Q: What does r2SCAN+rVV10 give for amorphous Sn78Ga13Zn9 oxide (remark: a learned potential made the glass)?
A: The optical dielectric constant is 4.23 and the static relative permittivity is 14.3.

Task: estimate the r2SCAN+rVV10 result for germanium-silicon-selenium-sulfur glass (5 at.% Ge, 26 at.% Si, 56 at.% Se and 13 at.% S) (remark: a learned potential made the glass).
Answer: optical dielectric constant 4.75 and static relative permittivity 6.18

Task: estimate the r2SCAN+rVV10 result for germanium-arsenic-selenium glass (31 at.% Ge, 14 at.% As and 55 at.% Se) (remark: a learned potential made the glass).
Answer: optical dielectric constant 8.05 and static relative permittivity 11.8

Task: estimate the r2SCAN+rVV10 result for Zr24.1Y13.6O49.9N12.5 glass (remark: a learned potential made the glass).
Answer: optical dielectric constant 4.97 and static relative permittivity 24.0